Simulation summary

P substituting for Cu at the coincidence interface of Al-terminated θ-CuAl2(001) with Ti(0001), most favourable solute site, one atom per 1.08 nm² of interface, 3:15 surface-cell matching, twisted by 15°, Ti lattice strained 0.1% and -3.6%; DFT-r2SCAN (remark: an idealized interface, with no sites tried inside the Ti; the partner has distorted; the host has moments that may be an artifact; the interface was relaxed in a higher electronic state); shortest P-Ti distance from the solute 2.41 Å; shortest P-Al distance from the solute 2.52 Å; shortest P-Cu distance from the solute 2.93 Å; Voronoi volume of the P solute 15.5 Å³